HSE06 with spin-orbit coupling run on tetragonal SrBiO2Cl in I4mm, No. 107 finished: Eg^dir − Eg (HSE06+SOC) = 0.29 eV, HSE06 VBM valley splitting = 8 meV
HSE06 with spin-orbit coupling run on Bi2CdHfO6 in R3 finished: Eg^dir − Eg (HSE06+SOC) = 0.14 eV, HSE06 VBM valley splitting = 25 meV
HSE06 with spin-orbit coupling run on trigonal Ca2PbCl6 in P-31m, No. 162 finished: Eg^dir − Eg (HSE06+SOC) = 0.00 eV
HSE06 with spin-orbit coupling run on monoclinic BiCd4O(BO3)3 in Cm, No. 8 finished: Eg^dir − Eg (HSE06+SOC) = 0.52 eV, HSE06 VBM valley splitting = 15 meV
HSE06 with spin-orbit coupling run on orthorhombic PbZn2PI3 in Amm2, No. 38 finished: Eg^dir − Eg (HSE06+SOC) = 0.74 eV, HSE06 VBM valley splitting = 21 meV